Simulation summary

[r²SCAN] tetragonal CaAu2ZnGa [I-4m2], 197Au Mössbauer spectrum: quadrupole splitting (QS) at the Au site = -1.82 mm/s, electric field gradient V_zz at Au = -16.6 ×10²¹ V/m², η of the EFG at Au = 0.46
[r2SCAN+SOC] tetragonal NbCrIr2 [P4/mmm]: orbital magnetic moment of iridium with spins along the b axis = 0.051 μ_B, orbital moment μ_L of Cr for spins parallel to the a axis = 0.036 μ_B, orbital moment μ_L of Ir for spins parallel to the a axis = 0.009 μ_B